First-principles data

I/RhAl(110) (Al/Rh termination, O precoverage 8.9 nm⁻²) (supercell area of 1.01 nm²) was studied in rev-vdW-DF2 (remark: the surface itself rearranges; may include a further rebuilding of the surface), where its shortest adsorbate-to-substrate I–Al bond distance equals 2.69 Å and its shortest adsorbate-to-substrate I–Rh bond distance equals 3.01 Å.